LuFeGe$_2$ [Cmcm]; DFT (PBEsol); net moment: 0.0 μB/atom
Ag$_3$Mn(NO$_3$)F$_6$(011) [P1]; r2SCAN meta-GGA; surface energy: 0.2 J/m2